Computed values

α-cristobalite SiO2(101) surface with 4.9 single silanol groups per nm², band of the rock of CH3 bonded to C (mixed with the rock of CH2 bonded to C and N; N-C stretch of CH2 bonded to C and N; the highest in wavenumber of 7 such; one mode per cell) at the reacting site after the step O-H* + Hf(NEt2)4 → O-Hf(NEt2)3* + HNEt2, A_cell = 1.6 nm²; DFT (PBEsol) (remark: not checked against measurements; the product may have lower forms); absolute IR intensity A per cell (E-field perpendicular to the surface) 0.1 km/mol